Simulation summary

GdCuInO4 (I4mm, No. 107) by MACE-MPA-0 (machine-learned potential) → heat of formation -1.98 eV atom⁻¹
SnSiO4 (P63, No. 173) by MACE-MPA-0 (machine-learned potential) → heat of formation -2.19 eV atom⁻¹
HfNb2MoN4 (P2/m, No. 10) by PW91 (remark: doubtful: it includes the strain energy of another functional's geometry) → heat of formation -0.97 eV atom⁻¹
CoPt3Ge4 (Pm, No. 6) by PBE → heat of formation -0.41 eV atom⁻¹
ZnPbS2 (R-3m) by LDA (remark: doubtful: it includes the strain energy of another functional's geometry) → heat of formation -0.57 eV atom⁻¹
Sb2Ga3As5 (Cm, No. 8) by PBE (remark: doubtful: the cells may differ in a second way, such as a distortion that only some of them made, so their differences needn't come from the stated change) → heat of formation -0.11 eV atom⁻¹
Ca3PtCrO6 (C2/c, No. 15) by PBE+U → heat of formation -2.47 eV atom⁻¹
Co3Ru2Si10 (I4/mmm, No. 139) by PET-OMat-S (machine-learned potential) → heat of formation -0.37 eV atom⁻¹
NbW (Cmmm, No. 65) by MACE-MPA-0 (machine-learned potential) → heat of formation -0.05 eV atom⁻¹
Ba2ScTaO6 (P4/mmm), P4/mmm order with 67% unlike pairs by SCAN (remark: doubtful: it includes the strain energy of another functional's geometry) → heat of formation -3.53 eV atom⁻¹
KYHf2O6 (Amm2, No. 38) by MACE-MPA-0 (machine-learned potential) → heat of formation -3.37 eV atom⁻¹
PrFe2Se4 (Cccm, No. 66) by PBE → heat of formation -1.03 eV atom⁻¹